First-principles data

amorphous SiO2 slab bearing 4.1 OH per square nanometer of surface, band of the rock of CH3 bonded to N (mixed with the bend of OH bonded to Si; the 2nd highest in wavenumber of 4 such; one mode per cell) at the reacting site after the step O-H* + O-Hf(C5H5)(NMe2)2* → (O)2Hf(C5H5)(NMe2)* + HNMe2 (earlier: HfCp(NMe2)3 binds at O-H and loses NMe2 as HNMe2), 1.5 nm² supercell by PBEsol (remark: not checked against measurements; one small patch, and a learned potential made the glass; the product may have lower forms) → surface-normal component of the infrared intensity per cell 2.6 km/mol
low-density non-crystalline InGaZnO4 (mass density 5.24 g/cm³), O atom (neighbours Ga at 1.87 Å (which has 4 O), Ga at 1.91 Å (5 O), In at 2.14 Å (4 O); 3.65 Å from the defect) at an O vacancy (charge 0; the missing O was bonded to 2 In and 2 Zn; nearest metals In at 2.1 Å, In at 2.1 Å, Zn at 2.5 Å, Zn at 2.6 Å and Ga at 3.7 Å) by r2SCAN with half a core hole (remark: such values missed their lab check; a learned potential made the glass; includes a lasting rearrangement of the glass) → defect-induced shift of the same atom's O K-edge onset 0.65 eV, change in oxygen K-edge X-ray absorption centroid energy from that of the same atom without the defect 0.61 eV